r²SCAN run on orthorhombic GdFe2GeC(1 1 2) slab in Cmcm, No. 63 finished: work function = 3.93 eV
r²SCAN run on Mn5Ga2Si in Cmcm finished: volume = 14.1 Å³/atom
r²SCAN run on cubic ZrCr2Al20 in Fd-3m, No. 227 finished: root-mean-square Fermi velocity = 3.62 10⁵ m/s, plasma frequency along a = 2.90 eV, plasma frequency along b = 2.90 eV, plasma frequency along c = 2.90 eV
r²SCAN run on monoclinic LaZr5N4 in C2/m, No. 12 finished: theoretical band gap = 0.00 eV